Computed values

r²SCAN+rVV10 gives the band of the bend of CH bonded to two C and Hf (mixed with the Si-O stretch of OH bonded to Si; the 4th highest in wavenumber of 5 such; 5 modes per cell) at the reacting site after the step O-Hf(C5H5)2Cl* + H2O → O-Hf(C5H5)2(OH)* + HCl (earlier: HfCp2Cl2 binds at O-H and loses Cl as HCl) on α-cristobalite SiO$_{2}$(101) with a single-silanol density of 4.9 nm⁻² (1.6 nm² per periodic cell) (remark: the product may have lower forms) a share of the named motion in the band of 71 %.